Computed values

Fe5Co6In (Immm) (+1.6% biaxial strain in the (001) plane, other dimensions held) was studied in DFT-PBEsol, where its magnetic moment equals 1.97 Bohr magnetons per atom. Within PET-OMat-S (machine-learned potential), LaYAl2 (P4/mmm) (remark: without LO-TO splitting) is found to have a top zone-centre optical mode of 210 cm^-1. Al6AsN5 (P31m, #157) was studied in DFT-PBEsol, where its ΔH_f equals -1.15 eV per atom. Within vdW-DF2, La2NiCu (P4/mmm, #123) (remark: doubtful: it includes the strain energy of another functional's geometry) is found to have a relative energy E_rel (reference: P21/m structure) of 87.47 meV per atom. Ti3TaC3 (Cmcm) (+1.6% biaxial strain in the (010) plane, other dimensions held) was studied in HSEsol+SOC, where its calculated energy gap equals 0.00 eV. Pb3Se4 (Pbam, #55) was studied in TPSS (remark: doubtful: it includes the strain energy of another functional's geometry), where its ΔH_f equals -0.37 eV per atom. CsLuO2 (R-3m, #166) was studied in DFT-PBEsol, where its directionally averaged hole effective mass (harmonic mean) equals 1.033 m_e. CsRbSnI6 (P4/nmm, #129) was studied in PET-OMat-S (machine-learned potential) (remark: doubtful), where its ΔE vs. F-43m order equals -0.517 meV per atom. Within HSE06+BSE, SrCaY4O8 (F-43m, #216) ((001) biaxial strain, ε = -0.8%) is found to have a 589 nm refractive index with excitonic contributions included of 1.986. GeIrSi (Pnma, #62) was studied in DFT (LDA), where its electronic DOS in a window of about ±0.4 eV centered on the Fermi energy equals 0.358 states/eV per atom. Within DFT-PBEsol, Zn2Pd6B (Fm-3m) (on the lattice of Mg2Pd6B) is found to have a mean nearest-neighbor separation of 2.225 Å and a mean distance d_avg of the 12 nearest atoms from the Zn site of 2.832 Å. Within DFT-HSE06, Ti5Li3 (P4/mmm, #123) is found to have an electronic DOS in a window of about ±0.2 eV centered on the Fermi energy of 0.489 states/eV per atom.